First-principles data

## niobium nitride (P6̄m2), Ag incorporated on the Nb sublattice, element-rich limits at μi = μi(pure element) or where a vacancy formation energy reaches zero, other compounds neglected
PBEsol on r2SCAN geometries results
remark: not checked against measurements
dissolution energy of Ag from bulk Ag (Nb-rich): 4.92 eV
dissolution energy of Ag from bulk Ag (N-rich): 2.26 eV

## the reaction Ru(C6H6)(chd)* → Ru(cyclo[CCHCHCHCHCH])(chd)* + H* on Ru(10-15) precovered with 5.9 O per nm², 1.69 nm² cell, chd: 1,3-cyclohexadiene
RPBE//rev-vdW-DF2 results
remark: the layer rearranges into a higher form than its reference, and a lower one may exist; the search may have missed a lower arrangement of the layer
transition-state level on the energy profile, with the gas-phase reactant as zero: 0.53 eV
coverage-induced shift of the transition-state energy from its clean-surface value, both relative to the gas phase: 1.28 eV

## polar o-phase (Pca21) HfO₂ (011) film with 8 layers of metal ions and vacuum on both sides, c-axis polarization, per 37 Å² cell: 1 extra OH⁻ on the positive side, 1 extra H⁺ on the negative side
r2SCAN on r2SCAN+rVV10 geometries results
remark: not checked against measurements; the bare film is only metastable
H₂O uptake energy of the bare film, normalised to the number of charge pairs placed on its faces (negative if favourable): -2.995 eV

## Ta₂O₅ glass, reaction Ta-O + CH3OH → Ta-OCH3 + H-O of one molecule with one Ta-O bond, in the final state of the reaction at Ta in 6-fold O coordination, cleaving a typical 1.84 Å bond to O that linked 2 Ta at an angle of 145°
r2SCAN+rVV10 results
remark: a learned potential made the glass; other bonds change too; the attacked bond doesn't fully break
Ta–O distance for the scissile bond (attacked to departing atom): 2.04 Å
r(Ta_attacked–O_molecule): 2.06 Å
distance between the attacking molecule's oxygen and the transferring hydrogen: 3.07 Å
leaving O–transferred H separation: 0.98 Å